Computed values

harmonic transition-state theory on r2SCAN+rVV10//rev-vdW-DF2 gives the bond-breaking step Ir(CH2CHCH2)3* → Ir(CH2CHCH2)2(CH2CHCH)* + H* on oxygen-precovered iridium (111), 5.0 O nm⁻² (1.61 nm² surface supercell) (remark: the same calculation in rev-vdW-DF2 missed its lab check on clean surfaces' barriers; the barrier may be far too high, as the top wasn't joined to the reactant; the barrier may be too low, as DFT didn't follow the whole path; any barrier to entering the layer is left out; no saddle, as the path falls straight to the products; may be too fast, as any rise to the separated fragments isn't counted) a base-10 logarithm of the reaction probability per incident gas molecule at 300 °C, if not blocked by the layer of 0.0.

r²SCAN gives an extra Sc atom in hydrogenated amorphous silicon nitride (SiN:H) with 20% H (charge 0, mean over cells' lowest sites) (remark: this method missed its lab check; the glass is a bond-switching model; the guest binds to a flaw of the glass in some cells) a minimum interatomic distance to Sc of 2.13 angstrom.

r²SCAN predicts that an O atom (bonded to 4 In; 3.61 Å from the defect) at interstitial H (charge -1; as a hydroxyl; nearest metals Ga at 2.4 Å, Ga at 2.5 Å, Zn at 2.5 Å, In at 2.7 Å and In at 2.7 Å) in amorphous In-Ga-Zn oxide (In:Ga:Zn = 3:2:1) (remark: such values missed their lab check; a learned potential made the glass; it may ionize in a larger cell; metals trap two of the electrons, and in HSE06 such forms are almost never as stable as charge +1) has a NQCC C_Q for ¹⁷O of 3.51 MHz and a quadrupolar asymmetry parameter η_Q of 0.49.

GGA-PBEsol gives Ca-substituted Ruddlesden-Popper Sr4Ti3O10 (2 Ca on Sr sites per 2 f.u.) (lowest arrangement found, stress-free, space group Pc, the ideal Ruddlesden-Popper cell's axes a ≤ b) (remark: not checked against measurements; the Ruddlesden-Popper cell can't hold tilts that may lower it; the cell is polar, so this may be a frozen ferroelectric's response; includes local shifts around the defects) an ionic contribution to the polarization based on formal charges of 8.4 μC cm⁻².